First-principles data

CaRuBN (P4/nmm, #129) by PBEsol → lowest zone-center optical phonon frequency (negative if imaginary) 122.2 cm^-1